First-principles data

When the initial uptake of HfCl4 after the inhibitor bis(dimethylamino)dimethylsilane (100 Pa; a full layer wherever it stays) on bare Cu(111) versus methylated amorphous SiO2 (a model of SiOCH), with 2.8 Si-CH3 and 1.4 OH per nm² (precursor pressure of 10 Pa) is calculated with transition-state theory on rev-vdW-DF2//r²SCAN+rVV10 (no better than guessing on published processes) (remark: this method missed its lab check on sticking probabilities; first steps on ideal surfaces, not a film's selectivity; one patch of a glass that a learned potential made; the limits are for a further step that takes 1 s or no time; the slab may have a lower form; this approach missed its lab check on selectivity), the lower bound on the orders of magnitude by which uptake is faster on Cu(111) than on SiOCH at 150 °C is -1.8, the lower bound on the orders of magnitude by which uptake is faster on Cu(111) than on SiOCH at 250 °C is -3.8, the lower bound on the orders of magnitude by which uptake is faster on Cu(111) than on SiOCH at 350 °C is -5.1, the upper limit of the log10 uptake-rate ratio Cu(111)/SiOCH at 150 °C is 7.0, the upper limit of the log10 uptake-rate ratio Cu(111)/SiOCH at 250 °C is 6.4 and the upper limit of the log10 uptake-rate ratio Cu(111)/SiOCH at 350 °C is 5.9.